DFT results

[r2SCAN meta-GGA] tetragonal palladium(II) selenide(110) surface [P4₂/mmc, no. 131]: surface energy = 0.60 J/m²
[r2SCAN+rVV10] K2Pd3Ge3 [P4/nmm]: energy of formation = -0.36 eV per atom
[r2SCAN+rVV10] monoclinic Ca4 Ge1 O8 Si1 [P2₁/m, no. 11]: density = 3.31 g/cm³, energy above competing phases = 3 meV/atom, cohesive energy = 6.00 eV/atom
[r2SCAN+rVV10] monoclinic K1 Nb1 Se2 [Cm, no. 8]: calculated band gap = 0.76 eV
[r2SCAN+rVV10] rhombohedral Cl6 Li2 Ti1 [R3̄, no. 148]: volume = 20.9 Å³ per atom
[r2SCAN+U] Ti3V2W(PO4)6 [R3] (remark: the magnetic order is undecided): net moment = 0.11 μB per atom
[r2SCAN meta-GGA] tetragonal K2 Na13 [P4₂/mnm, no. 136]: shear modulus = 2 GPa, Young's modulus = 5 GPa
[r2SCAN meta-GGA] alpha-tungsten disilicide(110) surface: work function = 4.22 eV [expt.: WSi2 (I4/mmm): work function = 4.7 eV (300 K)]
[r2SCAN meta-GGA] half-Heusler HfRhSb: density = 10.91 g/cm³, energy above competing phases = -299 meV/atom, cohesive energy = 5.86 eV/atom
[HSE06+D3] tetragonal As4 Cd1 Ga2 Sn1 [I4̄2m, no. 121]: calculated least direct gap = 0.80 eV, calculated band gap with spin-orbit coupling = 0.68 eV, density = 5.68 g/cm³, energy above competing phases = 23 meV/atom
[r2SCAN meta-GGA] rhombohedral N2 Sc1 Ti1 [R3̄m, no. 166]: bulk modulus = 254 GPa
[r2SCAN meta-GGA] LaTa2O6 [C2/m], (40-3) surface: work function = 2.70 eV
[r2SCAN+rVV10] tetragonal Cs4 F19 K3 Mg6 [I4/mmm, no. 139]: bulk modulus = 65 GPa
[the study of doping limits (r2SCAN+rVV10, against HSE06's band edges)] trigonal Ge11 Mg4 Se24 Sn1 [P312, no. 149]: p-type doping limit above the valence-band top = 0.63 eV, n-type doping limit below the conduction-band bottom = -0.40 eV
[r2SCAN meta-GGA] trigonal Ho1 P2 Rh2 [P3̄m1, no. 164], hydrogen interstitial defect (remark: 4f moments left out): binding energy of one added H atom = -0.41 eV, volume that one added H atom takes up = 3.1 Å³, change of the cell's net moment with one H atom added = 0.00 μB
[r2SCAN meta-GGA] orthorhombic Al2 B9 Fe9 [Cmcm, no. 63]: volume = 8.6 Å³ per atom